Simulation summary

| Formula | Theory | Local spin moment on Pt [μ_B] |
|---|---|---|
| fcc platinum | DFT-PBE | 0.00 |